Hhfac adsorbed on Rh(100), Hhfac: hexafluoroacetylacetone (enol) | rev-vdW-DF2 | closest O(ads)–Rh(surf) contact 2.08 Å | closest C(ads)–Rh(surf) contact 2.07 Å | maximum O-C bond length within the adsorbate 1.42 Å | largest C-C bond length inside the adsorbate 1.53 Å | maximum C-F bond length within the adsorbate 1.36 Å